First-principles data

| Crystal | Space group | Theory | E<sub>f</sub> [eV/atom] |
|---|---|---|---|
| Y<sub>2</sub>VTe<sub>5</sub> | R-3m | r²SCAN+rVV10 | -1.1 |
| SrSc<sub>2</sub>S<sub>4</sub> | P2<sub>1</sub>/m | r2SCAN meta-GGA | -2.3 |
| Cu<sub>3</sub>SnO<sub>5</sub> | P2<sub>1</sub>/c | r²SCAN+rVV10 | -1.1 |
| Li<sub>4</sub>O | I4<sub>1</sub>/amd | r2SCAN meta-GGA | -1.0 |